Calculated properties

EtCOOH adsorbed on amorphous SiO2 with 4.1 Si-CH3 per nm², molecular adsorbate, areal density 0.69 nm⁻²
functional: ωB97M-V//r2SCAN+rVV10
remark: not checked against measurements; one small patch, and a learned potential made the glass; at best metastable, as a reacted form is lower in r2SCAN+rVV10
adsorption energy (negative if bound): -0.69 eV

InGaZnO4 (P2/m), Mn replacing Ga, Ga and Zn ordered in rows, charge +2, spin 1, about Cs symmetry, nucleus: In with 6 O at 2.15 to 2.34 Å, 3.61 Å from the atom with the most spin
functional: hybrid DFT (HSE06)
C_Q(¹¹⁵In): 235 MHz
η_Q: 0.49
Voronoi spin population of the atom: 0.003 electrons
N_p↑ − N_p↓ in the atom's PAW sphere: 0.002 electrons
d-projected spin magnetization within the atom's PAW sphere: 0.001 electrons